Relaxed structures from a DFT study of a neutral Te atom on As's site in clean GaAs(111)A-2×2

They can include metastable forms and reference structures, such as a clean host or a free molecule. Learned potentials proposed many of the starting structures, and made any amorphous part.

A slab (As59Ga57H9Te), relaxed in r2SCAN+rVV10 with the first 33 atoms held:
126
Lattice="13.834 0 0 6.917 11.9806 0 0 0 27.5" pbc="T T F"
H 11.528 0 6
H 1.153 1.997 6
H 8.07 1.997 6
H 4.611 3.994 6
H 8.07 5.99 6
H 14.987 5.99 6
H 11.528 7.987 6
H 8.07 9.984 6
H 14.987 9.984 6
As 4.611 0 7.53
As 11.528 0 7.53
As 1.153 1.997 7.53
As 8.07 1.997 7.53
As 4.611 3.994 7.53
As 11.528 3.994 7.53
As 8.07 5.99 7.53
As 14.987 5.99 7.53
As 4.611 7.987 7.53
As 11.528 7.987 7.53
As 8.07 9.984 7.53
As 14.987 9.984 7.53
Ga 0 0 8.345
Ga 6.917 0 8.345
Ga 3.458 1.997 8.345
Ga 10.375 1.997 8.345
Ga 6.917 3.994 8.345
Ga 13.834 3.994 8.345
Ga 3.459 5.99 8.345
Ga 10.376 5.99 8.345
Ga 6.917 7.987 8.345
Ga 13.834 7.987 8.345
Ga 10.376 9.984 8.345
Ga 17.293 9.984 8.345
As 0.01 0.002 10.777
As 6.931 0 10.788
As 3.429 2.045 10.795
As 10.369 1.985 10.788
As 6.911 4.005 10.777
As 13.887 3.995 10.794
As 3.434 5.944 10.794
As 10.348 6.04 10.795
As 6.97 7.985 10.794
As 13.827 7.979 10.777
As 10.348 9.939 10.794
As 17.284 9.999 10.789
Ga 9.221 0.002 11.531
Ga 2.338 0.001 11.589
Ga 5.746 1.998 11.582
Ga 12.691 2.011 11.585
Ga 9.23 4.01 11.582
Ga 5.748 6.018 11.592
Ga 12.664 5.963 11.589
Ga 16.147 7.972 11.582
Ga 5.773 9.969 11.582
Ga 12.664 9.982 11.585
Ga 16.138 3.996 11.716
Ga 9.221 7.989 11.716
As 2.308 0.005 14.043
As 5.718 2.014 14.04
As 12.711 2.032 14.043
As 9.231 4.042 14.04
As 5.759 5.999 14.047
As 12.676 5.991 14.043
As 16.148 7.949 14.039
As 5.793 9.958 14.039
As 12.636 9.976 14.042
As 16.136 3.999 14.129
As 9.22 7.993 14.129
Te 9.219 0.007 14.156
Ga 4.6 0.005 14.918
Ga 1.172 1.993 14.91
Ga 4.604 4.018 14.911
Ga 11.529 4.006 14.918
Ga 8.052 6.008 14.911
Ga 14.967 5.983 14.909
Ga 4.612 7.986 14.917
Ga 11.522 7.968 14.91
Ga 8.087 9.997 14.909
Ga 11.759 0.003 14.976
Ga 7.949 2.206 14.975
Ga 14.869 9.785 14.976
As 1.161 1.998 17.344
As 4.607 3.99 17.344
As 8.075 5.993 17.345
As 14.98 5.998 17.346
As 11.523 7.98 17.344
As 8.067 9.993 17.346
As 4.599 0.003 17.358
As 8.056 2.021 17.382
As 11.532 4.006 17.358
As 4.616 7.98 17.357
As 14.986 9.97 17.379
As 18.457 11.974 17.38
Ga 0.022 0.002 18.18
Ga 6.907 0.004 18.202
Ga 3.458 2.001 18.23
Ga 10.377 2.008 18.202
Ga 6.904 4.015 18.181
Ga 13.849 3.996 18.208
Ga 10.372 5.993 18.23
Ga 17.28 5.98 18.208
Ga 6.932 7.992 18.208
Ga 13.821 7.969 18.18
Ga 10.366 9.972 18.208
Ga 17.305 9.963 18.229
Ga 2.473 0.023 20.718
As 7.19 0.023 20.675
As 13.827 0.022 20.66
As 10.219 1.773 20.675
Ga 5.664 1.871 20.71
Ga 12.581 2.172 20.742
As 3.305 2.264 20.703
As 6.901 4.021 20.66
Ga 9.382 4.018 20.711
As 14.108 4.015 20.685
As 17.133 5.766 20.685
Ga 12.577 5.856 20.717
Ga 5.659 6.172 20.747
As 10.22 6.257 20.702
As 7.19 8.012 20.685
As 13.818 8.003 20.66
Ga 16.299 8.009 20.712
As 10.219 9.757 20.685
Ga 19.5 9.857 20.711
Ga 12.579 10.157 20.742
As 17.139 10.25 20.694

A slab (As59Ga57H9Te, net moment 1 μB), relaxed in r2SCAN+rVV10 with the first 33 atoms held:
126
Lattice="13.834 0 0 6.917 11.9806 0 0 0 27.5" pbc="T T F"
H 11.528 0 6
H 1.153 1.997 6
H 8.07 1.997 6
H 4.611 3.994 6
H 8.07 5.99 6
H 14.987 5.99 6
H 11.528 7.987 6
H 8.07 9.984 6
H 14.987 9.984 6
As 4.611 0 7.53
As 11.528 0 7.53
As 1.153 1.997 7.53
As 8.07 1.997 7.53
As 4.611 3.994 7.53
As 11.528 3.994 7.53
As 8.07 5.99 7.53
As 14.987 5.99 7.53
As 4.611 7.987 7.53
As 11.528 7.987 7.53
As 8.07 9.984 7.53
As 14.987 9.984 7.53
Ga 0 0 8.345
Ga 6.917 0 8.345
Ga 3.458 1.997 8.345
Ga 10.375 1.997 8.345
Ga 6.917 3.994 8.345
Ga 13.834 3.994 8.345
Ga 3.459 5.99 8.345
Ga 10.376 5.99 8.345
Ga 6.917 7.987 8.345
Ga 13.834 7.987 8.345
Ga 10.376 9.984 8.345
Ga 17.293 9.984 8.345
As 0 0 10.774
As 6.966 0.002 10.792
As 3.434 2.042 10.79
As 10.35 1.955 10.793
As 6.917 3.994 10.775
As 13.886 3.994 10.792
As 3.435 5.947 10.792
As 10.348 6.034 10.79
As 6.967 7.986 10.792
As 13.834 7.987 10.774
As 10.349 9.939 10.792
As 17.268 10.027 10.79
Ga 2.329 0.001 11.568
Ga 5.752 1.98 11.573
Ga 12.67 2.017 11.571
Ga 9.244 3.995 11.576
Ga 5.753 6.009 11.577
Ga 12.667 5.969 11.566
Ga 16.163 7.987 11.571
Ga 5.753 9.963 11.57
Ga 12.67 10.003 11.569
Ga 9.223 -0.001 11.698
Ga 2.309 3.994 11.703
Ga 9.221 7.986 11.703
As 2.309 0.001 14.022
As 5.758 2 14.03
As 12.683 1.998 14.03
As 9.22 3.997 14.036
As 5.763 5.991 14.034
As 12.679 5.99 14.021
As 16.144 7.985 14.026
As 5.767 9.974 14.025
As 12.681 9.984 14.025
As 2.31 3.997 14.118
As 9.218 7.986 14.118
As 16.14 11.978 14.113
Ga 18.463 11.972 14.849
Ga 4.612 0 14.863
Ga 1.153 1.986 14.86
Ga 8.059 2.005 14.856
Ga 4.625 3.998 14.887
Ga 11.529 3.996 14.86
Ga 8.058 5.982 14.884
Ga 14.976 6.003 14.862
Ga 4.612 7.983 14.879
Ga 11.538 7.986 14.857
Ga 8.067 10 14.868
Ga 14.982 9.967 14.859
As 4.611 0 17.314
As 1.166 1.997 17.304
As 8.031 2.006 17.302
As 4.608 4.012 17.331
As 11.542 4.018 17.327
As 8.05 6.005 17.33
As 15.007 5.996 17.297
As 4.615 7.98 17.329
As 11.529 7.992 17.298
As 8.065 9.964 17.304
As 14.987 9.977 17.301
As 18.462 11.949 17.298
Ga 10.366 1.979 17.986
Ga 13.834 7.976 18.099
Ga 6.944 11.974 18.096
Ga 3.469 2.01 18.174
Ga 6.903 4.019 18.16
Ga 13.873 4.003 18.151
Ga 3.467 6 18.239
Ga 10.352 6.02 18.163
Ga 6.901 7.985 18.243
Ga 10.364 9.977 18.16
Ga 17.282 9.97 18.173
Ga 13.841 11.964 18.163
As 6.824 4.023 20.641
As 14.207 4.056 20.644
As 13.833 7.988 20.595
As 10.231 9.713 20.647
As 6.962 11.913 20.598
As 14.114 11.948 20.648
Ga 5.702 1.824 20.719
Te 10.262 1.755 20.74
Ga 12.842 2.119 20.735
As 3.339 2.228 20.663
Ga 9.227 4.142 20.736
As 17.141 5.741 20.683
Ga 12.611 5.844 20.706
As 10.256 6.283 20.657
As 7.202 7.965 20.692
Ga 16.313 7.952 20.712
Ga 5.672 9.761 20.719
Ga 12.584 10.114 20.702
As 17.155 10.197 20.655
Ga 9.446 11.963 20.703
Ga 5.636 6.177 21.314

A slab (As59Ga57H9Te, net moment 1 μB), relaxed in r2SCAN+rVV10 with the first 33 atoms held:
126
Lattice="13.834 0 0 6.917 11.9806 0 0 0 27.5" pbc="T T F"
H 11.528 0 6
H 1.153 1.997 6
H 8.07 1.997 6
H 4.611 3.994 6
H 8.07 5.99 6
H 14.987 5.99 6
H 11.528 7.987 6
H 8.07 9.984 6
H 14.987 9.984 6
As 4.611 0 7.53
As 11.528 0 7.53
As 1.153 1.997 7.53
As 8.07 1.997 7.53
As 4.611 3.994 7.53
As 11.528 3.994 7.53
As 8.07 5.99 7.53
As 14.987 5.99 7.53
As 4.611 7.987 7.53
As 11.528 7.987 7.53
As 8.07 9.984 7.53
As 14.987 9.984 7.53
Ga 0 0 8.345
Ga 6.917 0 8.345
Ga 3.458 1.997 8.345
Ga 10.375 1.997 8.345
Ga 6.917 3.994 8.345
Ga 13.834 3.994 8.345
Ga 3.459 5.99 8.345
Ga 10.376 5.99 8.345
Ga 6.917 7.987 8.345
Ga 13.834 7.987 8.345
Ga 10.376 9.984 8.345
Ga 17.293 9.984 8.345
As 6.965 0.001 10.795
As 3.436 2.042 10.792
As 10.349 1.953 10.794
As 6.908 3.994 10.771
As 13.888 3.994 10.793
As 3.436 5.948 10.795
As 10.346 6.036 10.791
As 6.965 7.987 10.795
As 13.839 7.994 10.77
As 10.349 9.94 10.794
As 17.268 10.025 10.792
As 6.922 11.972 10.77
Ga 12.673 5.98 11.549
Ga 2.331 0.003 11.574
Ga 5.753 1.977 11.582
Ga 12.677 2.006 11.552
Ga 9.232 3.995 11.558
Ga 5.754 6.011 11.584
Ga 16.164 7.985 11.579
Ga 5.751 9.963 11.58
Ga 12.668 10.003 11.577
Ga 2.312 3.994 11.706
Ga 9.219 7.988 11.706
Ga 16.139 11.976 11.699
As 2.309 0.004 14.028
As 5.766 2 14.04
As 12.7 1.967 14.011
As 9.185 3.995 14.017
As 5.766 5.991 14.042
As 12.695 6.018 14.004
As 16.143 7.981 14.036
As 5.763 9.98 14.036
As 12.679 9.982 14.034
As 2.321 3.997 14.123
As 9.212 7.996 14.123
As 16.135 11.968 14.114
Ga 11.527 3.992 14.662
Ga 4.613 0.001 14.872
Ga 1.165 1.995 14.874
Ga 8.067 1.986 14.88
Ga 4.637 3.997 14.906
Ga 8.061 5.996 14.899
Ga 14.987 5.992 14.879
Ga 4.613 7.984 14.889
Ga 11.524 7.991 14.874
Ga 8.061 10.01 14.886
Ga 14.978 9.959 14.879
Ga 18.445 11.969 14.873
As 4.614 0.002 17.319
As 1.188 1.972 17.319
As 8.027 1.994 17.321
As 4.619 4.01 17.346
Te 11.527 3.993 17.333
As 8.016 6.01 17.346
As 15.033 6.017 17.317
As 4.614 7.982 17.334
As 11.533 8.024 17.318
As 8.061 9.974 17.318
As 14.987 9.977 17.316
As 18.456 11.939 17.316
Ga 13.838 7.983 18.139
Ga 6.929 11.97 18.14
Ga 3.491 2.005 18.195
Ga 6.908 4.003 18.204
Ga 10.356 10.006 18.182
Ga 17.283 9.958 18.194
Ga 13.83 11.959 18.186
Ga 10.256 1.788 18.281
Ga 14.073 4.001 18.278
Ga 3.497 6.004 18.263
Ga 10.25 6.192 18.291
Ga 6.886 8.004 18.262
As 13.839 7.991 20.623
As 6.924 11.969 20.623
As 10.247 1.728 20.741
Ga 5.722 1.843 20.728
Ga 12.614 2.127 20.729
As 3.35 2.229 20.673
As 6.899 4.009 20.667
Ga 9.348 3.955 20.734
As 14.134 3.99 20.74
As 3.326 5.738 20.699
Ga 12.609 5.847 20.728
As 7.199 7.978 20.701
Ga 16.338 7.959 20.725
As 10.224 9.724 20.658
Ga 5.684 9.798 20.727
Ga 12.583 10.132 20.717
As 17.155 10.215 20.666
Ga 9.412 11.974 20.717
As 14.13 11.955 20.66
As 10.233 6.2 20.751
Ga 5.671 6.151 21.28

A slab (As59Ga57H9Te, net moment 1 μB), relaxed in r2SCAN+rVV10 with the first 33 atoms held:
126
Lattice="13.834 0 0 6.917 11.9806 0 0 0 27.5" pbc="T T F"
H 11.528 0 6
H 1.153 1.997 6
H 8.07 1.997 6
H 4.611 3.994 6
H 8.07 5.99 6
H 14.987 5.99 6
H 11.528 7.987 6
H 8.07 9.984 6
H 14.987 9.984 6
As 4.611 0 7.53
As 11.528 0 7.53
As 1.153 1.997 7.53
As 8.07 1.997 7.53
As 4.611 3.994 7.53
As 11.528 3.994 7.53
As 8.07 5.99 7.53
As 14.987 5.99 7.53
As 4.611 7.987 7.53
As 11.528 7.987 7.53
As 8.07 9.984 7.53
As 14.987 9.984 7.53
Ga 0 0 8.345
Ga 6.917 0 8.345
Ga 3.458 1.997 8.345
Ga 10.375 1.997 8.345
Ga 6.917 3.994 8.345
Ga 13.834 3.994 8.345
Ga 3.459 5.99 8.345
Ga 10.376 5.99 8.345
Ga 6.917 7.987 8.345
Ga 13.834 7.987 8.345
Ga 10.376 9.984 8.345
Ga 17.293 9.984 8.345
As 10.368 1.924 10.789
As 3.435 2.043 10.792
As 6.889 3.993 10.771
As 13.899 3.994 10.794
As 3.435 5.948 10.796
As 10.365 6.065 10.786
As 6.962 7.996 10.794
As 13.838 7.987 10.777
As 10.349 9.939 10.795
As 17.268 10.025 10.792
As 6.921 11.979 10.777
As 13.878 11.972 10.794
Ga 9.25 3.994 11.385
Ga 2.332 0.003 11.583
Ga 5.749 1.96 11.587
Ga 12.692 2.021 11.582
Ga 5.751 6.028 11.588
Ga 12.687 5.965 11.579
Ga 16.165 7.987 11.589
Ga 12.666 9.993 11.59
Ga 19.583 9.973 11.593
Ga 2.319 3.994 11.723
Ga 9.206 7.998 11.717
Ga 16.126 11.965 11.709
As 2.311 0.002 14.034
As 5.723 1.988 14.044
As 12.715 1.969 14.038
As 5.724 6.003 14.047
As 12.71 6.016 14.032
As 16.144 7.983 14.042
As 5.765 9.982 14.044
As 12.68 9.98 14.042
As 2.313 3.996 14.134
Te 9.22 3.995 14.06
As 9.229 8.027 14.132
As 16.153 11.935 14.121
Ga 1.178 1.981 14.903
Ga 4.62 3.996 14.936
Ga 15 6.006 14.908
Ga 11.545 7.989 14.911
Ga 18.43 8.006 14.92
Ga 14.974 9.944 14.901
Ga 8.058 10.027 14.907
Ga 11.514 11.96 14.904
Ga 18.466 11.971 14.91
Ga 7.956 1.816 14.981
Ga 11.745 3.993 14.974
Ga 7.95 6.166 15.002
As 1.161 1.998 17.337
As 15.004 5.988 17.336
As 11.531 7.993 17.338
As 8.065 9.973 17.335
As 14.988 9.978 17.333
As 11.533 11.979 17.346
As 18.454 11.97 17.336
As 8.059 1.994 17.38
As 4.605 4.01 17.365
As 11.545 3.991 17.385
As 8.048 6.01 17.408
As 4.615 7.986 17.361
Ga 13.84 7.975 18.141
Ga 6.931 11.976 18.141
Ga 3.462 2.005 18.21
Ga 10.38 1.966 18.203
Ga 6.894 4.002 18.204
Ga 13.873 3.999 18.224
Ga 10.374 6.012 18.209
Ga 10.362 9.981 18.199
Ga 17.287 9.984 18.209
Ga 13.841 11.959 18.225
Ga 3.467 6.004 18.273
Ga 6.897 8.007 18.298
As 13.836 7.98 20.625
As 6.921 11.977 20.625
As 10.251 1.728 20.673
Ga 5.717 1.841 20.739
Ga 12.61 2.146 20.733
As 3.343 2.226 20.685
As 6.911 4 20.668
Ga 9.376 3.956 20.727
As 14.144 3.988 20.698
As 3.325 5.74 20.711
Ga 12.606 5.825 20.73
As 10.238 6.202 20.683
As 7.195 7.986 20.734
Ga 16.331 7.964 20.734
As 10.223 9.716 20.673
Ga 5.683 9.813 20.742
Ga 12.584 10.119 20.736
As 17.151 10.222 20.677
As 14.126 11.949 20.694
Ga 9.406 11.968 20.727
Ga 5.678 6.136 21.231
